{"formula": "VTeS", "sg": "P2/m", "case": "ferromagnetic (010) sheets with alternating magnetization", "xc": "r²SCAN", "remark": "doubtful: it includes the strain energy of another functional's geometry", "energy difference E − EFM (reference initialized as FM) [meV per V atom]": 8.76}
{"formula": "VMgN2", "sg": "R-3m", "case": "ferromagnetic (11-20) sheets with alternating magnetization", "xc": "HSE06", "remark": "doubtful: it includes the strain energy of another functional's geometry", "energy difference E − EFM (reference initialized as FM) [meV per V atom]": 90.64}
{"formula": "Pt2VTa5", "sg": "P-4m2", "case": "ferromagnetic (100) sheets with alternating magnetization", "xc": "r²SCAN", "remark": "doubtful: it includes the strain energy of another functional's geometry", "energy difference E − EFM (reference initialized as FM) [meV per V atom]": 41.36}
{"formula": "Ag8V", "sg": "I4/mmm", "case": "ferromagnetic (110) sheets with alternating magnetization", "xc": "r²SCAN", "remark": "doubtful: it includes the strain energy of another functional's geometry", "energy difference E − EFM (reference initialized as FM) [meV per V atom]": 62.92}
{"formula": "vanadium diselenide", "sg": "P-3m1", "case": "spin-restricted", "xc": "vdW-DF-C09", "remark": "doubtful: it includes the strain energy of another functional's geometry", "energy difference E − EFM (reference initialized as FM) [meV per V atom]": 6.59}
{"formula": "VPbS3", "sg": "Cmc2_1", "case": "spin-restricted", "xc": "PBEsol", "energy difference E − EFM (reference initialized as FM) [meV per V atom]": 46.70}
{"formula": "NbVS2Se2", "sg": "P-3m1", "case": "no spin", "xc": "rVV10", "remark": "doubtful: the k-mesh, or the interpolation on it, may be too coarse", "energy difference E − EFM (reference initialized as FM) [meV per V atom]": 33.07}
{"formula": "VZrHfS6", "sg": "Cm", "case": "ferromagnetic (110) sheets with alternating magnetization", "xc": "LDA", "remark": "doubtful: it includes the strain energy of another functional's geometry", "energy difference E − EFM (reference initialized as FM) [meV per V atom]": 27.08}
{"formula": "SnV2S6", "sg": "C2/m", "case": "no spin", "xc": "OFR2", "remark": "doubtful: it includes the strain energy of another functional's geometry", "energy difference E − EFM (reference initialized as FM) [meV per V atom]": 84.49}
{"formula": "V2KBr6", "sg": "P-31m", "case": "spin-restricted", "xc": "LDA", "remark": "doubtful: it includes the strain energy of another functional's geometry", "energy difference E − EFM (reference initialized as FM) [meV per V atom]": 522.2}
{"formula": "V3S2Te4", "sg": "P3m1", "case": "ferromagnetic (11-20) sheets with alternating magnetization", "xc": "r2SCAN+rVV10", "remark": "doubtful: it includes the strain energy of another functional's geometry", "energy difference E − EFM (reference initialized as FM) [meV per V atom]": 85.83}
{"formula": "Pt2VS6", "sg": "R-3", "case": "ferromagnetic (0001) sheets with alternating magnetization", "xc": "HSE06", "remark": "doubtful: it includes the strain energy of another functional's geometry", "energy difference E − EFM (reference initialized as FM) [meV per V atom]": -9.04}
{"formula": "Pt2V2Se5Te3", "sg": "P3m1", "case": "spin-restricted", "xc": "mBEEF", "remark": "doubtful: it includes the strain energy of another functional's geometry", "energy difference E − EFM (reference initialized as FM) [meV per V atom]": 501.5}
{"formula": "V2Nb2S5Se3", "sg": "Pm", "case": "spins alternating (001) planes", "xc": "r2SCAN+D3(BJ)", "remark": "doubtful: it includes the strain energy of another functional's geometry", "energy difference E − EFM (reference initialized as FM) [meV per V atom]": 10.20}
{"formula": "vanadium tetrafluoride", "sg": "P2_1/c", "case": "spin-restricted", "xc": "rev-vdW-DF2", "energy difference E − EFM (reference initialized as FM) [meV per V atom]": 229.3}
{"formula": "PtVNb2", "sg": "P4_2/mmc", "case": "ferromagnetic (110) sheets with alternating magnetization", "xc": "r²SCAN", "remark": "doubtful: it includes the strain energy of another functional's geometry", "energy difference E − EFM (reference initialized as FM) [meV per V atom]": 27.07}
{"formula": "VSnF5", "sg": "Immm", "case": "spin-restricted", "xc": "HSE06", "remark": "doubtful: it includes the strain energy of another functional's geometry", "energy difference E − EFM (reference initialized as FM) [meV per V atom]": 1793}
{"formula": "TaWV2S8", "sg": "Pmm2", "case": "no spin", "xc": "BEEF-vdW", "remark": "doubtful: it includes the strain energy of another functional's geometry", "energy difference E − EFM (reference initialized as FM) [meV per V atom]": 52.85}
{"formula": "VZr2HfN4", "sg": "C2", "case": "ferromagnetic (110) sheets with alternating magnetization", "xc": "r2SCAN+rVV10", "remark": "doubtful: it includes the strain energy of another functional's geometry", "energy difference E − EFM (reference initialized as FM) [meV per V atom]": -36.72}
{"formula": "vanadium ditelluride", "sg": "P-6m2", "case": "spin-restricted", "xc": "vdW-DF2", "remark": "doubtful: it includes the strain energy of another functional's geometry", "energy difference E − EFM (reference initialized as FM) [meV per V atom]": 235.4}
{"formula": "vanadium(III) bromide", "sg": "C2/m", "case": "ferromagnetic (001) sheets with alternating magnetization", "xc": "SOGGA11", "remark": "doubtful: it includes the strain energy of another functional's geometry", "energy difference E − EFM (reference initialized as FM) [meV per V atom]": 1.26}
{"formula": "PtSnVSe6", "sg": "Cm", "case": "spin-restricted", "xc": "r2SCAN+D3(BJ)", "remark": "doubtful: it includes the strain energy of another functional's geometry", "energy difference E − EFM (reference initialized as FM) [meV per V atom]": 476.3}
{"formula": "V2Sc2AsP3O16", "sg": "Cm", "case": "spin-restricted", "xc": "r²SCAN", "energy difference E − EFM (reference initialized as FM) [meV per V atom]": 1358}
{"formula": "VSrF6", "sg": "R-3m", "case": "spin-restricted", "xc": "PBEsol", "energy difference E − EFM (reference initialized as FM) [meV per V atom]": 254.5}